Relaxed structures from a DFT study of atomic Cl adsorbed on Al-terminated RuAl(100) precovered with 5.6 Cl per nm²

They can include metastable forms and reference structures, such as a clean host or a free molecule. Learned potentials proposed many of the starting structures, and made any amorphous part.

A slab (Al48Cl7Ru36), relaxed in rev-vdW-DF2 with the first 48 atoms held:
91
Lattice="10.7907 0 0 -4.1503 9.9606 0 0 0 25" pbc="T T F"
Al 0 0 6
Al 4.15 0.83 6
Al 8.3 1.66 6
Al 1.66 2.49 6
Al 5.81 3.32 6
Al -0.83 4.15 6
Al 3.32 4.98 6
Al 7.471 5.81 6
Al 0.83 6.64 6
Al 4.98 7.471 6
Al -1.66 8.3 6
Al 2.49 9.131 6
Ru 2.075 0.415 7.496
Ru 6.225 1.245 7.496
Ru -0.415 2.075 7.496
Ru 3.735 2.905 7.496
Ru 7.886 3.735 7.496
Ru 1.245 4.565 7.496
Ru 5.395 5.395 7.496
Ru -1.245 6.225 7.496
Ru 2.905 7.056 7.496
Ru 7.055 7.886 7.496
Ru 0.415 8.716 7.496
Ru 4.565 9.546 7.496
Al 0 0 8.993
Al 4.15 0.83 8.993
Al 8.3 1.66 8.993
Al 1.66 2.49 8.993
Al 5.81 3.32 8.993
Al -0.83 4.15 8.993
Al 3.32 4.98 8.993
Al 7.471 5.81 8.993
Al 0.83 6.64 8.993
Al 4.98 7.471 8.993
Al -1.66 8.3 8.993
Al 2.49 9.131 8.993
Ru 2.075 0.415 10.489
Ru 6.225 1.245 10.489
Ru -0.415 2.075 10.489
Ru 3.735 2.905 10.489
Ru 7.886 3.735 10.489
Ru 1.245 4.565 10.489
Ru 5.395 5.395 10.489
Ru -1.245 6.225 10.489
Ru 2.905 7.056 10.489
Ru 7.055 7.886 10.489
Ru 0.415 8.716 10.489
Ru 4.565 9.546 10.489
Al 4.179 0.851 11.983
Al 8.279 1.67 11.963
Al 1.674 2.502 11.985
Al 5.781 3.318 11.981
Al -0.808 4.153 11.966
Al 3.301 4.962 12.009
Al 7.429 5.853 11.99
Al 0.813 6.622 12.002
Al 4.984 7.484 12.01
Al -1.662 8.273 11.994
Al 2.519 9.126 11.988
Al -4.119 9.931 11.977
Ru -0.412 2.059 13.423
Ru 7.864 3.786 13.448
Ru 2.143 0.385 13.487
Ru 6.263 1.224 13.549
Ru 3.7 2.89 13.544
Ru 5.355 5.425 13.55
Ru -1.29 6.17 13.498
Ru 2.874 7.023 13.515
Ru 0.452 8.745 13.496
Ru 4.612 9.601 13.508
Ru 1.217 4.554 13.624
Ru 7.059 7.911 13.612
Al 5.791 3.321 14.767
Al 0.081 0.056 14.903
Al 8.326 1.75 14.876
Al 1.623 2.416 14.906
Al -0.883 4.069 14.893
Al 0.753 6.666 14.913
Al 4.923 7.529 14.926
Al -1.579 8.232 14.891
Al 2.573 9.101 14.908
Al 4.21 0.856 14.987
Al 3.301 4.946 15.025
Al 7.407 5.836 14.997
Cl 0.942 1.083 16.84
Cl 8.951 2.917 16.826
Cl -0.332 7.404 16.853
Cl 3.733 8.414 16.86
Cl 4.565 0.994 17.126
Cl 7.093 5.946 17.142
Cl 3.171 4.811 17.18

A slab (Al48Cl7Ru36), relaxed in rev-vdW-DF2 with the first 48 atoms held:
91
Lattice="10.7907 0 0 -4.1503 9.9606 0 0 0 25" pbc="T T F"
Al 0 0 6
Al 4.15 0.83 6
Al 8.3 1.66 6
Al 1.66 2.49 6
Al 5.81 3.32 6
Al -0.83 4.15 6
Al 3.32 4.98 6
Al 7.471 5.81 6
Al 0.83 6.64 6
Al 4.98 7.471 6
Al -1.66 8.3 6
Al 2.49 9.131 6
Ru 2.075 0.415 7.496
Ru 6.225 1.245 7.496
Ru -0.415 2.075 7.496
Ru 3.735 2.905 7.496
Ru 7.886 3.735 7.496
Ru 1.245 4.565 7.496
Ru 5.395 5.395 7.496
Ru -1.245 6.225 7.496
Ru 2.905 7.056 7.496
Ru 7.055 7.886 7.496
Ru 0.415 8.716 7.496
Ru 4.565 9.546 7.496
Al 0 0 8.993
Al 4.15 0.83 8.993
Al 8.3 1.66 8.993
Al 1.66 2.49 8.993
Al 5.81 3.32 8.993
Al -0.83 4.15 8.993
Al 3.32 4.98 8.993
Al 7.471 5.81 8.993
Al 0.83 6.64 8.993
Al 4.98 7.471 8.993
Al -1.66 8.3 8.993
Al 2.49 9.131 8.993
Ru 2.075 0.415 10.489
Ru 6.225 1.245 10.489
Ru -0.415 2.075 10.489
Ru 3.735 2.905 10.489
Ru 7.886 3.735 10.489
Ru 1.245 4.565 10.489
Ru 5.395 5.395 10.489
Ru -1.245 6.225 10.489
Ru 2.905 7.056 10.489
Ru 7.055 7.886 10.489
Ru 0.415 8.716 10.489
Ru 4.565 9.546 10.489
Al 10.769 0.013 11.97
Al 4.15 0.833 11.994
Al 8.279 1.664 11.989
Al 1.678 2.488 11.959
Al 5.809 3.3 11.998
Al -0.877 4.176 12
Al 3.306 4.968 11.988
Al 7.483 5.819 12.014
Al 0.819 6.631 11.989
Al 5.011 7.462 11.981
Al -1.625 8.276 11.986
Al 2.506 9.153 11.978
Ru 2.051 0.396 13.46
Ru 6.192 1.228 13.548
Ru -0.427 2.102 13.486
Ru 1.201 4.546 13.463
Ru 5.366 5.359 13.501
Ru 2.943 7.087 13.486
Ru 7.102 7.938 13.498
Ru 0.477 8.691 13.502
Ru 4.585 9.514 13.521
Ru 3.743 2.907 13.583
Ru 7.848 3.762 13.565
Ru -1.24 6.242 13.643
Al 8.292 1.647 14.787
Al 1.646 2.472 14.766
Al 4.102 0.769 14.916
Al 3.247 5.007 14.892
Al 7.405 5.867 14.929
Al 0.916 6.587 14.901
Al 5.064 7.436 14.894
Al -1.583 8.363 14.923
Al 10.766 0.054 14.964
Al 5.805 3.282 15.028
Al -0.879 4.14 15.012
Al 2.544 9.153 14.992
Cl 2.176 5.728 16.835
Cl 6.222 6.675 16.84
Cl -0.799 9.52 16.845
Cl -0.093 0.383 17.099
Cl 2.817 9.252 17.131
Cl 5.633 3.112 17.174
Cl -1.05 4.09 17.165

A slab (Al48Cl7Ru36), relaxed in rev-vdW-DF2 with the first 48 atoms held:
91
Lattice="10.7907 0 0 -4.1503 9.9606 0 0 0 25" pbc="T T F"
Al 0 0 6
Al 4.15 0.83 6
Al 8.3 1.66 6
Al 1.66 2.49 6
Al 5.81 3.32 6
Al -0.83 4.15 6
Al 3.32 4.98 6
Al 7.471 5.81 6
Al 0.83 6.64 6
Al 4.98 7.471 6
Al -1.66 8.3 6
Al 2.49 9.131 6
Ru 2.075 0.415 7.496
Ru 6.225 1.245 7.496
Ru -0.415 2.075 7.496
Ru 3.735 2.905 7.496
Ru 7.886 3.735 7.496
Ru 1.245 4.565 7.496
Ru 5.395 5.395 7.496
Ru -1.245 6.225 7.496
Ru 2.905 7.056 7.496
Ru 7.055 7.886 7.496
Ru 0.415 8.716 7.496
Ru 4.565 9.546 7.496
Al 0 0 8.993
Al 4.15 0.83 8.993
Al 8.3 1.66 8.993
Al 1.66 2.49 8.993
Al 5.81 3.32 8.993
Al -0.83 4.15 8.993
Al 3.32 4.98 8.993
Al 7.471 5.81 8.993
Al 0.83 6.64 8.993
Al 4.98 7.471 8.993
Al -1.66 8.3 8.993
Al 2.49 9.131 8.993
Ru 2.075 0.415 10.489
Ru 6.225 1.245 10.489
Ru -0.415 2.075 10.489
Ru 3.735 2.905 10.489
Ru 7.886 3.735 10.489
Ru 1.245 4.565 10.489
Ru 5.395 5.395 10.489
Ru -1.245 6.225 10.489
Ru 2.905 7.056 10.489
Ru 7.055 7.886 10.489
Ru 0.415 8.716 10.489
Ru 4.565 9.546 10.489
Al 4.175 0.848 11.972
Al 8.296 1.679 11.956
Al 1.665 2.5 11.974
Al 5.782 3.326 11.988
Al -0.825 4.154 11.974
Al 3.308 4.98 12
Al 7.428 5.847 12.004
Al 0.807 6.628 12.002
Al 4.991 7.466 12.02
Al -1.661 8.272 11.999
Al 2.516 9.116 11.979
Al -4.116 9.929 11.977
Ru -0.405 2.061 13.425
Ru 2.147 0.391 13.492
Ru 6.282 1.227 13.496
Ru 3.691 2.918 13.503
Ru 7.832 3.775 13.481
Ru -1.288 6.172 13.513
Ru 2.873 7.025 13.504
Ru 0.454 8.755 13.513
Ru 4.615 9.597 13.501
Ru 1.213 4.556 13.611
Ru 5.359 5.388 13.596
Ru 7.061 7.909 13.62
Al 0.086 0.059 14.899
Al 4.227 0.899 14.891
Al 8.344 1.742 14.866
Al 1.627 2.426 14.893
Al 5.751 3.257 14.891
Al -0.893 4.069 14.889
Al 0.758 6.672 14.913
Al 4.92 7.518 14.917
Al -1.583 8.237 14.902
Al 2.581 9.097 14.884
Al 3.284 4.973 15.02
Al 7.41 5.835 15.02
Cl 1.031 1.115 16.844
Cl 8.968 2.885 16.829
Cl 5.032 1.933 16.857
Cl -0.324 7.52 16.867
Cl 3.717 8.46 16.859
Cl 3.004 4.921 17.17
Cl 7.14 5.935 17.172

A slab (Al48Cl7Ru36), relaxed in rev-vdW-DF2 with the first 48 atoms held:
91
Lattice="10.7907 0 0 -4.1503 9.9606 0 0 0 25" pbc="T T F"
Al 0 0 6
Al 4.15 0.83 6
Al 8.3 1.66 6
Al 1.66 2.49 6
Al 5.81 3.32 6
Al -0.83 4.15 6
Al 3.32 4.98 6
Al 7.471 5.81 6
Al 0.83 6.64 6
Al 4.98 7.471 6
Al -1.66 8.3 6
Al 2.49 9.131 6
Ru 2.075 0.415 7.496
Ru 6.225 1.245 7.496
Ru -0.415 2.075 7.496
Ru 3.735 2.905 7.496
Ru 7.886 3.735 7.496
Ru 1.245 4.565 7.496
Ru 5.395 5.395 7.496
Ru -1.245 6.225 7.496
Ru 2.905 7.056 7.496
Ru 7.055 7.886 7.496
Ru 0.415 8.716 7.496
Ru 4.565 9.546 7.496
Al 0 0 8.993
Al 4.15 0.83 8.993
Al 8.3 1.66 8.993
Al 1.66 2.49 8.993
Al 5.81 3.32 8.993
Al -0.83 4.15 8.993
Al 3.32 4.98 8.993
Al 7.471 5.81 8.993
Al 0.83 6.64 8.993
Al 4.98 7.471 8.993
Al -1.66 8.3 8.993
Al 2.49 9.131 8.993
Ru 2.075 0.415 10.489
Ru 6.225 1.245 10.489
Ru -0.415 2.075 10.489
Ru 3.735 2.905 10.489
Ru 7.886 3.735 10.489
Ru 1.245 4.565 10.489
Ru 5.395 5.395 10.489
Ru -1.245 6.225 10.489
Ru 2.905 7.056 10.489
Ru 7.055 7.886 10.489
Ru 0.415 8.716 10.489
Ru 4.565 9.546 10.489
Al 4.149 0.852 11.988
Al 8.295 1.67 11.981
Al 1.669 2.503 11.993
Al 5.812 3.321 11.968
Al -0.79 4.126 11.984
Al 3.284 5.017 12.015
Al 7.447 5.808 11.965
Al 0.845 6.626 12.023
Al 4.965 7.482 11.997
Al -1.637 8.28 11.974
Al 2.491 9.129 11.989
Al 6.631 9.935 11.971
Ru 2.053 0.362 13.503
Ru -0.371 2.02 13.499
Ru 3.736 2.951 13.48
Ru 7.899 3.756 13.459
Ru 5.363 5.431 13.525
Ru -1.271 6.16 13.49
Ru 7.096 7.852 13.489
Ru 0.431 8.757 13.491
Ru 4.535 9.582 13.495
Ru 6.223 1.244 13.573
Ru 1.234 4.554 13.645
Ru 2.898 7.092 13.61
Al 5.823 3.354 14.77
Al 4.093 0.882 14.895
Al 8.332 1.722 14.899
Al 1.736 2.434 14.907
Al -0.856 4.047 14.918
Al 0.761 6.683 14.923
Al 5.028 7.553 14.908
Al -1.591 8.228 14.874
Al 6.607 9.876 14.893
Al 3.311 5.027 15.034
Al 7.429 5.781 14.961
Al 2.486 9.16 15.02
Cl 9.236 2.748 16.846
Cl -0.485 7.448 16.836
Cl 2.897 1.542 16.851
Cl 5.939 8.864 16.853
Cl 7.168 5.536 17.099
Cl 3.305 5.168 17.192
Cl 2.421 9.496 17.159

A slab (Al48Cl7Ru36), relaxed in rev-vdW-DF2 with the first 48 atoms held:
91
Lattice="10.7907 0 0 -4.1503 9.9606 0 0 0 25" pbc="T T F"
Al 0 0 6
Al 4.15 0.83 6
Al 8.3 1.66 6
Al 1.66 2.49 6
Al 5.81 3.32 6
Al -0.83 4.15 6
Al 3.32 4.98 6
Al 7.471 5.81 6
Al 0.83 6.64 6
Al 4.98 7.471 6
Al -1.66 8.3 6
Al 2.49 9.131 6
Ru 2.075 0.415 7.496
Ru 6.225 1.245 7.496
Ru -0.415 2.075 7.496
Ru 3.735 2.905 7.496
Ru 7.886 3.735 7.496
Ru 1.245 4.565 7.496
Ru 5.395 5.395 7.496
Ru -1.245 6.225 7.496
Ru 2.905 7.056 7.496
Ru 7.055 7.886 7.496
Ru 0.415 8.716 7.496
Ru 4.565 9.546 7.496
Al 0 0 8.993
Al 4.15 0.83 8.993
Al 8.3 1.66 8.993
Al 1.66 2.49 8.993
Al 5.81 3.32 8.993
Al -0.83 4.15 8.993
Al 3.32 4.98 8.993
Al 7.471 5.81 8.993
Al 0.83 6.64 8.993
Al 4.98 7.471 8.993
Al -1.66 8.3 8.993
Al 2.49 9.131 8.993
Ru 2.075 0.415 10.489
Ru 6.225 1.245 10.489
Ru -0.415 2.075 10.489
Ru 3.735 2.905 10.489
Ru 7.886 3.735 10.489
Ru 1.245 4.565 10.489
Ru 5.395 5.395 10.489
Ru -1.245 6.225 10.489
Ru 2.905 7.056 10.489
Ru 7.055 7.886 10.489
Ru 0.415 8.716 10.489
Ru 4.565 9.546 10.489
Al 4.156 0.82 11.98
Al 8.301 1.638 11.987
Al 1.67 2.515 11.97
Al 5.809 3.322 11.988
Al -0.853 4.17 11.973
Al 3.335 4.969 11.996
Al 7.455 5.824 12.022
Al 0.854 6.643 11.964
Al 5.017 7.433 12.014
Al -1.7 8.324 11.983
Al 2.488 9.13 11.968
Al 6.631 9.947 11.992
Ru 2.031 0.469 13.497
Ru -0.394 2.127 13.501
Ru 3.764 2.868 13.494
Ru 7.869 3.694 13.49
Ru 1.204 4.598 13.488
Ru -1.22 6.29 13.488
Ru 2.937 7.02 13.524
Ru 0.401 8.695 13.459
Ru 4.563 9.5 13.478
Ru 6.227 1.246 13.572
Ru 5.401 5.358 13.608
Ru 7.066 7.896 13.645
Al 2.477 9.096 14.77
Al 10.714 0.055 14.904
Al 4.116 0.767 14.896
Al 8.358 1.608 14.893
Al 1.692 2.573 14.891
Al -0.9 4.223 14.872
Al 3.271 4.897 14.905
Al 7.539 5.766 14.921
Al -1.635 8.402 14.916
Al 5.813 3.292 15.017
Al 0.87 6.668 14.959
Al 4.989 7.423 15.031
Cl 9.552 0.948 16.848
Cl -2.011 5.004 16.834
Cl -0.942 9.692 16.844
Cl 2.35 3.569 16.854
Cl 1.131 6.905 17.097
Cl 5.874 2.95 17.156
Cl 4.988 7.282 17.189

A slab (Al48Cl7Ru36), relaxed in rev-vdW-DF2 with the first 48 atoms held:
91
Lattice="10.7907 0 0 -4.1503 9.9606 0 0 0 25" pbc="T T F"
Al 0 0 6
Al 4.15 0.83 6
Al 8.3 1.66 6
Al 1.66 2.49 6
Al 5.81 3.32 6
Al -0.83 4.15 6
Al 3.32 4.98 6
Al 7.471 5.81 6
Al 0.83 6.64 6
Al 4.98 7.471 6
Al -1.66 8.3 6
Al 2.49 9.131 6
Ru 2.075 0.415 7.496
Ru 6.225 1.245 7.496
Ru -0.415 2.075 7.496
Ru 3.735 2.905 7.496
Ru 7.886 3.735 7.496
Ru 1.245 4.565 7.496
Ru 5.395 5.395 7.496
Ru -1.245 6.225 7.496
Ru 2.905 7.056 7.496
Ru 7.055 7.886 7.496
Ru 0.415 8.716 7.496
Ru 4.565 9.546 7.496
Al 0 0 8.993
Al 4.15 0.83 8.993
Al 8.3 1.66 8.993
Al 1.66 2.49 8.993
Al 5.81 3.32 8.993
Al -0.83 4.15 8.993
Al 3.32 4.98 8.993
Al 7.471 5.81 8.993
Al 0.83 6.64 8.993
Al 4.98 7.471 8.993
Al -1.66 8.3 8.993
Al 2.49 9.131 8.993
Ru 2.075 0.415 10.489
Ru 6.225 1.245 10.489
Ru -0.415 2.075 10.489
Ru 3.735 2.905 10.489
Ru 7.886 3.735 10.489
Ru 1.245 4.565 10.489
Ru 5.395 5.395 10.489
Ru -1.245 6.225 10.489
Ru 2.905 7.056 10.489
Ru 7.055 7.886 10.489
Ru 0.415 8.716 10.489
Ru 4.565 9.546 10.489
Al 10.789 -0.001 11.977
Al 4.136 0.837 11.975
Al 8.279 1.686 11.983
Al 1.666 2.494 11.976
Al 5.811 3.324 12.011
Al -0.818 4.164 11.992
Al 3.35 4.941 11.995
Al 7.447 5.844 12.007
Al 0.802 6.628 11.961
Al 5.003 7.467 12.004
Al -1.666 8.284 11.994
Al 2.513 9.119 11.966
Ru 2.048 0.406 13.473
Ru 6.197 1.192 13.505
Ru -0.455 2.08 13.524
Ru 7.907 3.794 13.504
Ru 1.268 4.562 13.493
Ru 2.911 7.007 13.461
Ru 0.454 8.714 13.472
Ru 4.583 9.591 13.486
Ru 3.769 2.873 13.587
Ru 5.392 5.392 13.586
Ru -1.288 6.225 13.571
Ru 7.049 7.926 13.584
Al 1.641 2.483 14.786
Al 0.82 6.623 14.757
Al 4.095 0.759 14.912
Al 8.229 1.717 14.897
Al 5.884 3.279 14.926
Al 4.928 7.516 14.912
Al -1.611 8.348 14.911
Al 2.565 9.066 14.873
Al -0.009 0.04 14.996
Al -0.785 4.16 14.988
Al 3.329 4.935 15.006
Al 7.431 5.867 15.033
Cl 7.01 2.396 16.845
Cl 3.598 8.344 16.829
Cl -0.687 9.522 16.852
Cl -0.034 0.332 17.134
Cl -0.47 4.174 17.122
Cl 3.339 4.724 17.156
Cl 7.186 6.169 17.16

A slab (Al48Cl6Ru36), relaxed in rev-vdW-DF2 with the first 48 atoms held:
90
Lattice="10.7907 0 0 -4.1503 9.9606 0 0 0 25" pbc="T T F"
Al 0 0 6
Al 4.15 0.83 6
Al 8.3 1.66 6
Al 1.66 2.49 6
Al 5.81 3.32 6
Al -0.83 4.15 6
Al 3.32 4.98 6
Al 7.471 5.81 6
Al 0.83 6.64 6
Al 4.98 7.471 6
Al -1.66 8.3 6
Al 2.49 9.131 6
Ru 2.075 0.415 7.496
Ru 6.225 1.245 7.496
Ru -0.415 2.075 7.496
Ru 3.735 2.905 7.496
Ru 7.886 3.735 7.496
Ru 1.245 4.565 7.496
Ru 5.395 5.395 7.496
Ru -1.245 6.225 7.496
Ru 2.905 7.056 7.496
Ru 7.055 7.886 7.496
Ru 0.415 8.716 7.496
Ru 4.565 9.546 7.496
Al 0 0 8.993
Al 4.15 0.83 8.993
Al 8.3 1.66 8.993
Al 1.66 2.49 8.993
Al 5.81 3.32 8.993
Al -0.83 4.15 8.993
Al 3.32 4.98 8.993
Al 7.471 5.81 8.993
Al 0.83 6.64 8.993
Al 4.98 7.471 8.993
Al -1.66 8.3 8.993
Al 2.49 9.131 8.993
Ru 2.075 0.415 10.489
Ru 6.225 1.245 10.489
Ru -0.415 2.075 10.489
Ru 3.735 2.905 10.489
Ru 7.886 3.735 10.489
Ru 1.245 4.565 10.489
Ru 5.395 5.395 10.489
Ru -1.245 6.225 10.489
Ru 2.905 7.056 10.489
Ru 7.055 7.886 10.489
Ru 0.415 8.716 10.489
Ru 4.565 9.546 10.489
Al 10.767 0.01 11.954
Al 4.159 0.835 11.989
Al 8.282 1.664 11.99
Al 1.676 2.492 11.957
Al 5.811 3.302 12
Al -0.876 4.176 12.002
Al 3.307 4.97 11.988
Al 7.487 5.808 12.007
Al 0.815 6.635 11.994
Al 5.005 7.464 11.98
Al -1.621 8.272 11.989
Al 2.5 9.152 11.979
Ru 2.074 0.405 13.448
Ru -0.427 2.106 13.499
Ru 1.203 4.554 13.463
Ru 5.367 5.362 13.508
Ru 2.939 7.086 13.493
Ru 7.104 7.907 13.478
Ru 0.473 8.692 13.517
Ru 4.562 9.513 13.533
Ru 6.194 1.233 13.552
Ru 3.747 2.91 13.583
Ru 7.849 3.763 13.571
Ru -1.239 6.236 13.666
Al -0.004 0.021 14.747
Al 8.283 1.658 14.789
Al 1.654 2.487 14.757
Al 4.111 0.775 14.913
Al 3.249 5.009 14.894
Al 7.401 5.861 14.93
Al 0.915 6.591 14.909
Al 5.06 7.435 14.892
Al -1.589 8.361 14.92
Al 5.803 3.291 15.032
Al -0.874 4.136 15.018
Al 2.523 9.155 15.002
Cl 2.177 5.737 16.846
Cl 6.217 6.754 16.86
Cl -0.919 9.559 16.868
Cl 2.807 9.291 17.148
Cl 5.644 3.162 17.186
Cl -0.947 3.832 17.169
